clean Ir(111) single-crystal surface, ordered monolayer of the thiol C2H6S (R-SH → RS* + ½ H2, R = ethyl)
functional: rev-vdW-DF2
remark: this kind of calculation missed its lab check
molecular areal density of lowest energy per molecule (candidates 3.93, 4.49 and 5.24): 3.93 molecules/nm²